First-principles data

According to HSE06 on r2SCAN geometries, an O atom (neighbours Ga at 1.82 Å (which has 4 O), Zn at 1.91 Å (4 O), Zn at 2.01 Å (4 O); 3.04 Å from the defect) at an O vacancy holding one H (charge +1; as H on metal; the missing O was bonded to 1 Ga and 3 Zn; nearest metals Zn at 1.8 Å, Zn at 1.9 Å, Zn at 2.6 Å, Ga at 3.0 Å and In at 3.4 Å) in amorphous InGaZnO4 (a-InGaZnO4) (remark: such values missed their lab check; a learned potential made the glass) has a quadrupole coupling C_Q of ¹⁷O of 4.83 MHz and a field-gradient asymmetry η of 0.81.